Simulation summary

Calculations on tulameenite (FePt2Cu) with GGA-PBE (remark: not the ground state) yield a calculated VBM–CBM gap of 0.00 eV.

Calculations on trigonal VSnS4 (P-3m1) with LDA yield a calculated VBM–CBM gap of 0.00 eV.

With r²SCAN, we obtain for tetragonal Ti2PdZn (P4/mmm) a calculated VBM–CBM gap of 0.00 eV.

With r²SCAN, we obtain for orthorhombic In3Ga3P2As2Sb2 (Pmm2) (superlattice, 1/1 stacking) a calculated VBM–CBM gap of 0.18 eV.

With LDA, we obtain for a two-dimensional (2D) nanosheet of NbSe2 (bilayer, one layer rotated by 180°, Se directly above Se) a calculated VBM–CBM gap of 0.00 eV.

Calculations on trigonal ordered Ta0.5Nb0.5SiC2 (P3m1) (superlattice, 1/1 stacking) with WC yield a calculated VBM–CBM gap of 0.00 eV.

Calculations on monoclinic ordered AlP0.5As0.25Sb0.25 (Cm) with HSE06@PBE yield a calculated VBM–CBM gap of 1.36 eV.

Calculations on monoclinic SnPtS2SeTe (Pm) (superlattice, 2/2 stacking) with GGA-PBEsol (remark: doubtful: the gap is so narrow that the bands may be crossed or inverted) yield a calculated VBM–CBM gap of 0.13 eV.

With HSE, we obtain for a sheet of WS2 a calculated VBM–CBM gap of 2.41 eV.

With r2SCAN+rVV10, we obtain for a two-dimensional (2D) nanosheet of Zn2AsBr (bilayer, one layer rotated by 180°, Br directly above Br) (remark: doubtful: so small a gap may close between the k-points) a calculated VBM–CBM gap of 0.08 eV.

Calculations on orthorhombic MnFe2Co (Pmmm) with LDA yield a calculated VBM–CBM gap of 0.00 eV.

With GGA-PBEsol, we obtain for monoclinic IrPtCo2Si4 (Pm) (superlattice, 2/2 stacking) a calculated VBM–CBM gap of 0.00 eV.